At the DFT-r2SCAN level, Mn₃GeB in Pm3̄m shows a largest atomic moment of 3.24 μB, a magnetisation of 1.79 T, a size of the spin polarisation at Fermi level of 7 % and a lead of parallel spins over the best other order of 92.6 meV per magnetic atom. According to r2SCAN+U, Cu3Fe3Sc5CrO15 in P31m has a formation energy of -2.58 eV per atom. At the r2SCAN+rVV10 level, ZrZnBi₂ in C2/m shows a density of 9.90 g/cm³, an energy above competing phases of 80 meV/atom, a cohesive energy of 3.42 eV/atom and a states at Fermi level of 0.34 per eV per atom. According to r2SCAN+U, CoFe₃In₃O₁₀ in R3m has a formation energy of -1.75 eV per atom. At the r2SCAN+rVV10 level, Fr₂CsSb in Fm3̄m shows a computed band gap of 0.86 eV. According to DFT-r2SCAN, VIr in Pm3̄m has a formation energy of -0.36 eV per atom. At the r2SCAN+rVV10 level, GeSi₂Se₆ in I4̄2d shows a computed least direct gap of 2.24 eV. According to DFT-r2SCAN, Bi₂SnO₆ in Pna2₁ has a computed band gap of 1.92 eV. According to r2SCAN+rVV10, IrP₂O₅ in P1 has a computed band gap of 0.72 eV. At the DFT-r2SCAN level, Y₂Mg₄C₃Se in P2₁/c shows a volume of 18.9 Å³ per atom. At the DFT-r2SCAN level, HfV₂Co in P4/nmm shows a formation energy of -0.06 eV per atom. At the DFT-r2SCAN level, CaBe3O4 in P-62c shows a magnetic moment of 0.00 μB per atom.